First-principles data

Calculations on rhombohedral Sb2SiTe4 (R-3m) with vdW-DF3-opt2 yield a net magnetization of 0.00 μB per atom.

With r2SCAN+rVV10, we obtain for monoclinic Ca3YTi4O12 (Pm) a modulus of elasticity in shear of 108 GPa and an E of 275 GPa.

With TASK, we obtain for Li2HgGeO4 (I-42m) a calculated min. direct gap minus E_g (TASK mGGA) of 0.48 eV.

With r2SCAN+U, with PBEsol+U's ε∞, we obtain for Li4FeSbO6 (C2) a frequency of the highest optical mode at the Γ point (LO–TO splitting included) of 691 cm⁻¹.

With DFT-r2SCAN, we obtain for BaMg2Sb2O8 (R-3) a modulus of elasticity in shear of 35 GPa and an E of 85 GPa.

Calculations on orthorhombic Ti3MoC3 (Cmcm) with DFT-r2SCAN yield a ρ_calc of 5.81 g/cc, an E_hull (compound itself excluded from the hull) of 81 meV/atom, a cohesive energy E_c of 6.83 eV per atom and an electronic density of states at the Fermi level N(E_F) of 0.28 per eV per atom.

Calculations on monoclinic Cu2SiTe3 (Cc) with AMSET without the carriers' screening of phonons (r2SCAN's bands fitted to HSE06's, with spin-orbit coupling) yield a p-type Seebeck coefficient S (10¹⁹ cm⁻³, 900 K, AMSET) of 388 μV K⁻¹, a Fröhlich scattering rate for holes in the pristine material at 900 K of 24.0 per ps and a fraction of hole scattering due to polar phonons in the pure crystal at 900 K of 77 %.

Calculations on Fe7Al3 (R-3m) with DFT-r2SCAN yield a ρ_calc of 6.42 g/cc, an E_hull (compound itself excluded from the hull) of 73 meV/atom, a cohesive energy E_c of 4.48 eV per atom and an electronic density of states at the Fermi level N(E_F) of 0.99 per eV per atom.

With r2SCAN+rVV10, we obtain for the (10-1) surface of BiSc6Te5 (C2/m) a vacuum work function of 3.22 eV.

With perturbation theory (r2SCAN), we obtain for tetragonal Cu2InAlSe4 (I-4) an electronic relative permittivity ε_el provided to AMSET of 8.5.

With DFT-r2SCAN, we obtain for tetragonal CuMg2AlSe4 (I-4) an enthalpy of formation of -1.10 eV per atom.

Calculations on Li4CaZn2 (R-3m) with DFT-r2SCAN yield a volume per atom of 19.5 Å³/atom.